Calculated properties

According to r2SCAN, monoclinic As4 Hf2 Ni2 Pt2 Ti1 [No. 6] (remark: metallic, and in good metals electrons carry most of the heat) has a Pugh's ratio B/G of 2.29, a longitudinal acoustic velocity of 4.44 km s⁻¹, a transverse wave speed cT of 2.33 km s⁻¹, an average sound velocity of 2.61 km s⁻¹, a Debye temperature of 305 K and a minimum lattice thermal conductivity of 0.78 W/mK. According to r2SCAN, triclinic Na1 O6 Si2 Tb1 [No. 2] has a Pugh's ratio B/G of 1.67, a longitudinal acoustic velocity of 5.92 km s⁻¹, a transverse wave speed cT of 3.42 km s⁻¹, an average sound velocity of 3.79 km s⁻¹, a Debye temperature of 467 K and a minimum lattice thermal conductivity of 1.2 W/mK. According to r2SCAN, tetragonal Ca1 Mg4 Zn2 [No. 136] (remark: metallic, and in good metals electrons carry most of the heat) has a Pugh's ratio B/G of 2.05, a longitudinal acoustic velocity of 4.94 km s⁻¹, a transverse wave speed cT of 2.68 km s⁻¹, an average sound velocity of 2.99 km s⁻¹, a Debye temperature of 317 K and a minimum lattice thermal conductivity of 0.72 W/mK. At the r2SCAN level, Hf2ZrP2 [P4/mbm] (remark: metallic, and in good metals electrons carry most of the heat) shows a Pugh's ratio B/G of 1.74, a longitudinal acoustic velocity of 5.22 km s⁻¹, a transverse wave speed cT of 2.98 km s⁻¹, an average sound velocity of 3.31 km s⁻¹, a Debye temperature of 380 K and a minimum lattice thermal conductivity of 0.93 W/mK.